WF6 adsorption complex on clean Ir(111), molecularly adsorbed at 0.98 per nm² by rev-vdW-DF2 (remark: the same calculation in r2SCAN+rVV10 missed its lab check) -> adsorption energy (negative if bound) -0.28 eV